crystal	space group	system	method	remark	result
Ta(NMe2)5 adsorbed on Ru(0001), with a quarter layer of O in hcp hollows (2×2)	-	molecularly adsorbed at 0.99 per nm²	r2SCAN+rVV10	not checked against measurements	adsorbate binding energy Eb (more negative = stronger binding) -2.07 eV
amorphous InGaZnO4 cooled from the melt at 3 K/ps	-	O atom (bonded to 2 In and 1 Zn; 3.64 Å from the defect) at an O vacancy holding one H (charge +1; as H on metal; the missing O was bonded to 2 Ga and 1 Zn; nearest metals Ga at 1.8 Å, Ga at 2.0 Å, Zn at 2.7 Å, Zn at 2.9 Å and Zn at 3.2 Å)	HSE06 on r2SCAN geometries	such values missed their lab check; a learned potential made the glass	oxygen-17 quadrupolar coupling C_Q 4.93 MHz
reaction of adsorbed HfCl2 with adsorbed H to form adsorbed HfCl and HCl on the Si-terminated (210) surface of HfSi (lattice constants b < c < a)	-	-	rev-vdW-DF2	freeing the products takes more than this barrier; the saddle is mainly another motion than the bond's breaking; a reactant or product has no intact minimum	length of the breaking Hf-Cl bond in the transition state 3.99 Å; Cl-H bond length in the transition state (forming bond) 1.32 Å; absolute value of the transition-state imaginary frequency, frozen slab 153 cm-1; net Bader charge of the adsorbate at the transition state 0.16 e; ZPVE correction to the forward barrier height -0.03 eV
atomic H adsorbed on bare ZrN(100)	-	coverage 0.73 per nm²	r2SCAN+rVV10	this method missed its lab check; the program warned about an electronic state	adsorbate binding energy Eb (more negative = stronger binding) -2.66 eV; adsorption energy relative to ½ H2 -0.33 eV
F-terminated Si(111) with one F per top-layer Si atom	-	etch step (*Si)3SiF + HF(g) → (*Si)2SiF2 + *SiH (HF breaking the Si-Si back bond), simulation cell with a 1.15 nm² cross-section parallel to the surface	r2SCAN+rVV10	this method missed its lab check on barriers	activation barrier relative to the adsorbed state 1.57 eV; transition-state energy relative to the separated reactants 1.40 eV; reverse barrier 1.98 eV; Ea,overall (largest rise from any state to a later one) 1.57 eV
aqueous cleavage of the Si-O bond of Si(CH3)3-OSiH3 (a cluster model of a low-k organosilicate) by HO2⁻ (keeping its O-O bond)	-	associative attack at 1 molar etchant, with 3 more water molecules included explicitly	ωB97M-V/C-PCM//B3LYP-D4	this method missed its lab check	overall free-energy barrier ΔG‡ (25 °C, largest climb from the reactants or any earlier minimum) 61.3 kJ mol⁻¹; log10 of the Eyring rate constant per bond (s⁻¹) at 25 °C and 1 M etchant 2.1
3C-silicon carbide	No. 216	gadolinium incorporated on the silicon sublattice (GdSi)	r2SCAN	this charge state isn't settled	Bader charge of the Gd atom in charge state +2 1.74 e
CCCC_ads on molybdenum (110)	-	-	rev-vdW-DF2	this method missed its lab check	formation energy with CH4(g) and H2(g) as reference states 4.15 eV
BCl3 adsorbed on fluorinated monoclinic ZrO2(-111), with 18.0 F per nm²	-	coverage 0.75 per nm², intact	ωB97M-V//r2SCAN+rVV10	not checked against measurements; the surface is metastable, as it has a lower form; a bond of the surface opens	adsorbate binding energy Eb (more negative = stronger binding) -0.50 eV
the gas-phase reaction GaCl2(SMe) → GaCl2 + SMe	-	-	ωB97M(2)//PBE0-D3(BJ)	not checked against measurements	bond-breaking enthalpy at 298 K 321.8 kJ mol⁻¹
surface reaction CH3NC(CH3)NCH2* → CH2NC(CH3)NCH2* + H* on the Ni-terminated δ-Ni2Si(100) surface (axes b < a < c)	-	-	r2SCAN+rVV10//rev-vdW-DF2	the same calculation in rev-vdW-DF2 missed its lab check	activation energy from the adsorbed reactant 1.11 eV; transition-state level on the energy profile, with the gas-phase reactant as zero -2.00 eV
Ir(111), with a quarter layer of O in fcc hollows (2×2)	-	Ge atom (in ClGe; bonded to Cl, and to 3 Ir of the surface) of reacted GeCl4 (split into ClGe (on Ir) and 3 × Cl (on Ir)), coverage 0.98 per nm²	PBEsol ΔSCF on r2SCAN+rVV10 geometries	not checked against measurements; a 3p hole stands in for the 3d one; other products may be lower	Ge 3d5/2 CLS relative to Ge coordinated to 4 Cl in an isolated GeCl4 molecule, with the pre-adsorption surface work function added -3.90 eV
bilayer of α-In2Se3 (fourfold side down) on α-In2Se3 (fourfold side up) midway between AcBbA BcCaB and AcBbA CaAbC stacking	-	stacking order: bottom → top, anions: uppercase, doping: symmetric dual gate, carrier temperature: 300 K, geometry: fixed	rev-vdW-DF2	not checked against measurements	electronic free energy relative to AcBbA BcCaB stacking with 3×10¹³ electrons per cm² 20.15 meV per unit cell
interstitial H near the SiO2/Si(110) interface	-	5.2 Å deep in the amorphous SiO2 measured from interface #2, number of bonds: 1 to O for charge +1 e, 1 to Si for charge -1 e	TASK	one site in one model; a lower state of another sort isn't counted; the same calculation in HSE06 missed its lab check	effective Hubbard correlation energy U of the defect at charge 0 -1.05 eV
SrZn2Ge2	No. 139	r2SCAN-optimized geometry	r2SCAN + Boltzmann transport with a constant relaxation time	this method missed its lab check on Hall coefficients for a constant mean free path	weak-field ordinary Hall coefficient at 295 K with the magnetic field along the a axis 9.15 ×10⁻¹⁰ m³/C; ordinary weak-field Hall coefficient at 295 K with the field along the c axis (negative for electron-like carriers) 1.92 ×10⁻¹⁰ m³/C; direction-averaged initial slope dρ_H/dB of the ordinary Hall resistivity at 295 K (negative if electron-like) 6.74 ×10⁻¹⁰ m³/C
gas-phase Hf(NH2)3⁺ production via e⁻ + Hf(NH2)4 → Hf(NH2)3⁺ + NH2 + 2e⁻	-	-	r2SCAN-D4//ωB97X-D3(BJ)	not checked against measurements	thermochemical onset at 0 K 10.18 eV